{"compound": "SnVS4", "space_group": "P21/c, #14", "method": "GGA-PBEsol", "minimum interatomic distance [Å]": 2.147}
{"compound": "Ga2CuSc2", "space_group": "C2/m, #12", "method": "r²SCAN", "minimum interatomic distance [Å]": 2.389}
{"compound": "CrYLaN4", "space_group": "P21/m, #11", "method": "r²SCAN", "minimum interatomic distance [Å]": 1.702}
{"compound": "AlGa3Sc2N6", "space_group": "C2/m, #12", "method": "HSE", "minimum interatomic distance [Å]": 2.034}
{"compound": "OsBiSe", "space_group": "P21/c", "method": "r²SCAN", "minimum interatomic distance [Å]": 2.450}
{"compound": "CdBa2B2O6", "space_group": "C2/m, #12", "method": "HSE", "minimum interatomic distance [Å]": 1.370}
{"compound": "Cu2CdGeSTe3", "space_group": "Cm", "method": "HSE", "minimum interatomic distance [Å]": 2.287}
{"compound": "GaCoZr2", "space_group": "P21/m, #11", "method": "r²SCAN", "minimum interatomic distance [Å]": 2.559}
{"compound": "HgFeO", "space_group": "C2/m, #12", "method": "GGA-PBEsol", "minimum interatomic distance [Å]": 1.808}
{"compound": "Na6MgSn2", "space_group": "C2/m", "method": "r²SCAN", "minimum interatomic distance [Å]": 2.746}